- CuBaO2 [P3121, No. 152], neutral oxygen vacancy (V_O), supercell size: 36 atoms: AM05 DOS within ~0.4 eV of EF 0.568 states/eV per atom
- V3Ti3Zr2N4 [Pm, No. 6]: r²SCAN DOS within ~0.4 eV of EF 0.593 states/eV per atom
- Hf3S4Te2 [P-3m1, No. 164], neutral tellurium vacancy (V_Te), supercell size: 36 atoms: r2SCAN+D3(BJ) DOS within ~0.4 eV of EF 0.257 states/eV per atom
- La2Au3GaAl4 [P-4m2]: PBEsol DOS within ~0.4 eV of EF 0.437 states/eV per atom
- Mg2Ge [P31m, No. 157], zinc atom occupying a magnesium lattice site (Zn_Mg) (4-fold site), 1 out of 18: r²SCAN DOS within ~0.4 eV of EF 0.189 states/eV per atom
- ordered Hf0.6Ti0.4N [I4/mmm, No. 139], neutral hydrogen interstitial defect (H_i), supercell size: 50 atoms: MS-PBEl DOS within ~0.4 eV of EF 0.377 states/eV per atom
- HfTe [P4/nmm]: r²SCAN DOS within ~0.4 eV of EF 0.598 states/eV per atom
- ordered Sn0.2Ge0.2Si0.6 [C2/m, No. 12], neutral tin vacancy (V_Sn), supercell size: 30 atoms: HSE06 DOS within ~0.4 eV of EF 0.150 states/eV per atom
- PdNi3Y4Si2 [Cm, No. 8]: MS-B86bl DOS within ~0.4 eV of EF 0.658 states/eV per atom
- Zr7C3N4 [Cm, No. 8], neutral carbon vacancy (V_C) (site 1 of 3), supercell size: 42 atoms: SOGGA DOS within ~0.4 eV of EF 0.271 states/eV per atom
- HfZrGa2 [Cc], Si substituting for Ga (next to 2 Ga, 3 Hf and 4 Zr), 1 in 16: r²SCAN DOS within ~0.4 eV of EF 0.507 states/eV per atom
- Ru2B3 [P63/mmc, No. 194], indium atom occupying a ruthenium lattice site (In_Ru), 1 out of 16: SOGGA11 DOS within ~0.4 eV of EF 0.248 states/eV per atom